Relaxed structures from a DFT study of Mo on W's site next to interstitial H in WS2 (P63/mmc); 2H polytype, at the measured lattice

They can include metastable forms, forms that only their symmetry keeps from distorting, and reference structures, such as a clean host or a free molecule. Many lattices were held, and may come from another functional. Learned potentials proposed many of the starting structures, and made any amorphous part.

A supercell with the defect (1 H, 1 Mo, 48 S and 23 W atoms, charge -1), relaxed in r2SCAN:
73
Lattice="-9.459 5.4612 0 -9.459 -5.4612 0 3.153 0 12.323" pbc="T T T"
S -7.877 -4.561 1.521
S -12.603 -1.829 1.52
S -9.453 -1.828 1.52
S -6.298 -1.828 1.517
S -3.14 -1.832 1.515
S -14.182 0.901 1.52
S -11.03 0.897 1.527
S -7.876 0.902 1.521
S -4.723 0.901 1.518
S -1.571 0.902 1.521
S -9.45 3.636 1.527
S -6.3 3.632 1.518
W -9.452 -3.649 3.085
W -6.298 -3.649 3.084
W -14.18 -0.922 3.084
W -11.028 -0.922 3.092
W -7.875 -0.918 3.083
W -4.72 -0.921 3.085
W -1.569 -0.92 3.086
W -12.604 1.812 3.085
W -9.451 1.812 3.088
W -6.299 1.812 3.084
W -3.147 1.811 3.085
W -7.873 4.541 3.091
S -6.3 -1.828 4.648
S -14.183 0.901 4.649
S -1.571 0.902 4.649
S -7.875 -4.558 4.65
S -12.607 -1.83 4.652
S -9.449 -1.828 4.652
S -3.145 -1.829 4.651
S -11.029 0.902 4.654
S -7.874 0.901 4.651
S -4.724 0.901 4.65
S -9.452 3.633 4.654
S -6.296 3.631 4.651
S -4.731 -0.928 7.636
S -3.13 1.84 7.632
S -9.456 -3.62 7.664
S -6.312 -3.633 7.67
S -14.205 -0.913 7.685
S -11.041 -0.895 7.673
S -7.883 -0.885 7.685
S -1.58 -0.9 7.666
S -12.622 1.818 7.666
S -9.457 1.83 7.68
S -6.334 1.842 7.684
S -7.883 4.554 7.685
Mo -4.716 0.913 9.141
W -7.893 -4.532 9.231
W -12.618 -1.826 9.228
W -9.466 -1.804 9.237
W -6.3 -1.806 9.23
W -3.165 -1.814 9.22
W -14.202 0.918 9.235
W -11.048 0.926 9.234
W -1.581 0.932 9.219
W -9.473 3.655 9.241
W -7.888 0.947 9.274
W -6.332 3.633 9.276
S -9.474 -3.625 10.799
S -6.314 -3.625 10.797
S -14.183 -0.903 10.801
S -11.049 -0.902 10.795
S -7.883 -0.909 10.801
S -4.737 -0.866 10.772
S -1.598 -0.889 10.787
S -12.629 1.837 10.798
S -9.485 1.842 10.814
S -3.186 1.815 10.775
S -7.907 4.58 10.81
S -6.451 1.907 10.975
H -7.449 2.465 11.865

A supercell with the defect (1 H, 1 Mo, 48 S and 23 W atoms, charge -1), relaxed in HSE06:
73
Lattice="-9.459 5.4612 0 -9.459 -5.4612 0 3.153 0 12.323" pbc="T T T"
S -7.875 -4.561 1.535
S -12.603 -1.83 1.534
S -9.452 -1.829 1.534
S -6.298 -1.829 1.531
S -3.142 -1.831 1.531
S -14.181 0.901 1.533
S -11.03 0.896 1.541
S -7.874 0.901 1.534
S -4.722 0.9 1.532
S -1.57 0.901 1.534
S -9.448 3.636 1.542
S -6.299 3.631 1.532
W -9.451 -3.65 3.087
W -6.298 -3.649 3.086
W -14.18 -0.922 3.085
W -11.028 -0.923 3.092
W -7.874 -0.919 3.085
W -4.72 -0.921 3.087
W -1.569 -0.92 3.088
W -12.604 1.811 3.087
W -9.45 1.81 3.089
W -6.298 1.811 3.086
W -3.146 1.811 3.087
W -7.872 4.541 3.091
S -7.874 -4.558 4.64
S -12.606 -1.831 4.641
S -9.448 -1.83 4.641
S -6.299 -1.829 4.638
S -3.145 -1.83 4.641
S -14.182 0.9 4.638
S -11.028 0.901 4.643
S -7.873 0.9 4.641
S -4.723 0.9 4.64
S -1.569 0.901 4.639
S -9.451 3.633 4.643
S -6.296 3.63 4.64
S -4.732 -0.937 7.641
S -3.123 1.847 7.637
S -9.454 -3.618 7.676
S -6.311 -3.635 7.682
S -14.207 -0.916 7.7
S -11.039 -0.895 7.685
S -7.882 -0.882 7.7
S -1.578 -0.901 7.675
S -12.621 1.815 7.677
S -9.456 1.829 7.694
S -6.334 1.843 7.699
S -7.881 4.553 7.699
Mo -4.707 0.908 9.121
W -7.892 -4.531 9.232
W -12.615 -1.825 9.227
W -9.465 -1.803 9.237
W -6.3 -1.808 9.228
W -3.166 -1.814 9.215
W -14.202 0.916 9.235
W -11.048 0.924 9.235
W -1.581 0.932 9.215
W -9.474 3.656 9.24
W -7.888 0.948 9.278
W -6.333 3.634 9.28
S -9.476 -3.625 10.785
S -6.313 -3.625 10.784
S -14.18 -0.904 10.79
S -11.048 -0.902 10.784
S -7.88 -0.912 10.79
S -4.736 -0.857 10.751
S -1.6 -0.887 10.771
S -12.63 1.839 10.783
S -9.49 1.843 10.801
S -3.193 1.81 10.754
S -7.91 4.583 10.797
S -6.471 1.919 10.985
H -7.468 2.481 11.839

A supercell with the defect (1 H, 1 Mo, 48 S and 23 W atoms, charge -1), relaxed in PBEsol:
73
Lattice="-9.459 5.4612 0 -9.459 -5.4612 0 3.153 0 12.323" pbc="T T T"
S -7.876 -4.565 1.518
S -12.602 -1.832 1.516
S -9.453 -1.831 1.517
S -6.297 -1.832 1.514
S -3.137 -1.837 1.508
S -14.182 0.897 1.517
S -11.029 0.899 1.517
S -7.874 0.898 1.516
S -4.722 0.897 1.515
S -1.57 0.899 1.517
S -9.454 3.629 1.517
S -6.3 3.628 1.514
W -9.451 -3.652 3.083
W -6.297 -3.652 3.082
W -14.179 -0.926 3.081
W -11.028 -0.923 3.089
W -7.874 -0.922 3.081
W -4.718 -0.925 3.082
W -1.568 -0.925 3.081
W -12.601 1.809 3.081
W -9.451 1.809 3.083
W -6.298 1.809 3.081
W -3.146 1.808 3.083
W -7.874 4.536 3.087
S -7.874 -4.562 4.648
S -12.605 -1.834 4.65
S -6.298 -1.83 4.647
S -3.143 -1.833 4.649
S -14.181 0.897 4.646
S -7.873 0.898 4.649
S -4.724 0.897 4.648
S -1.57 0.898 4.648
S -6.296 3.628 4.649
S -9.449 -1.831 4.65
S -11.028 0.901 4.651
S -9.452 3.629 4.652
S -4.731 -0.914 7.647
S -3.14 1.838 7.641
S -9.458 -3.618 7.665
S -6.313 -3.629 7.672
S -14.205 -0.909 7.684
S -11.042 -0.891 7.675
S -7.884 -0.883 7.684
S -1.581 -0.897 7.668
S -12.622 1.823 7.668
S -9.456 1.834 7.679
S -6.333 1.844 7.684
S -7.883 4.555 7.684
W -7.894 -4.532 9.232
W -12.619 -1.823 9.231
W -9.467 -1.802 9.238
W -6.301 -1.803 9.233
W -3.165 -1.81 9.224
W -14.202 0.922 9.237
W -11.045 0.932 9.236
Mo -4.724 0.921 9.16
W -1.582 0.935 9.223
W -9.471 3.657 9.244
W -7.888 0.949 9.272
W -6.331 3.637 9.274
S -9.473 -3.623 10.802
S -6.315 -3.624 10.799
S -14.184 -0.899 10.803
S -11.048 -0.897 10.797
S -7.883 -0.906 10.803
S -4.737 -0.864 10.778
S -1.597 -0.886 10.791
S -12.628 1.84 10.801
S -9.474 1.849 10.821
S -3.185 1.819 10.781
S -7.905 4.573 10.817
S -6.445 1.906 10.958
H -7.483 2.486 11.894

A supercell with the defect (1 H, 1 Mo, 48 S and 23 W atoms, charge -1), relaxed in RPBE:
73
Lattice="-9.459 5.4612 0 -9.459 -5.4612 0 3.153 0 12.323" pbc="T T T"
S -7.877 -4.562 1.504
S -12.604 -1.83 1.502
S -9.454 -1.828 1.502
S -6.299 -1.829 1.499
S -3.139 -1.834 1.496
S -14.183 0.9 1.503
S -11.031 0.898 1.509
S -7.877 0.901 1.503
S -4.724 0.9 1.5
S -1.571 0.901 1.503
S -9.453 3.634 1.509
S -6.301 3.631 1.5
W -9.452 -3.65 3.085
W -6.299 -3.65 3.083
W -14.18 -0.923 3.083
W -11.029 -0.922 3.092
W -7.875 -0.92 3.082
W -4.72 -0.922 3.084
W -1.57 -0.922 3.085
W -12.604 1.811 3.085
W -9.452 1.811 3.087
W -6.3 1.811 3.083
W -3.148 1.81 3.084
W -7.874 4.539 3.09
S -7.875 -4.559 4.667
S -12.607 -1.832 4.668
S -9.449 -1.829 4.668
S -6.3 -1.828 4.665
S -3.146 -1.83 4.668
S -14.184 0.899 4.665
S -11.03 0.902 4.671
S -7.874 0.9 4.667
S -4.725 0.899 4.666
S -1.571 0.901 4.666
S -9.453 3.632 4.671
S -6.297 3.63 4.667
S -9.456 -3.62 7.648
S -4.729 -0.921 7.624
S -12.621 1.82 7.65
S -3.135 1.837 7.619
S -6.312 -3.631 7.654
S -14.204 -0.911 7.666
S -11.041 -0.894 7.657
S -7.883 -0.885 7.666
S -1.579 -0.899 7.65
S -9.455 1.831 7.662
S -6.331 1.841 7.663
S -7.882 4.554 7.667
Mo -4.72 0.917 9.149
W -7.893 -4.532 9.231
W -12.618 -1.825 9.228
W -9.465 -1.804 9.237
W -6.3 -1.804 9.23
W -3.165 -1.813 9.222
W -14.201 0.92 9.235
W -11.046 0.928 9.234
W -1.581 0.933 9.221
W -9.471 3.656 9.242
W -7.885 0.948 9.271
W -6.33 3.632 9.273
S -9.473 -3.625 10.817
S -6.313 -3.624 10.814
S -14.183 -0.902 10.818
S -11.048 -0.9 10.812
S -7.882 -0.908 10.817
S -4.737 -0.864 10.79
S -1.596 -0.888 10.805
S -12.628 1.837 10.816
S -9.478 1.844 10.833
S -3.187 1.816 10.793
S -7.904 4.576 10.829
S -6.445 1.904 10.979
H -7.463 2.474 11.882
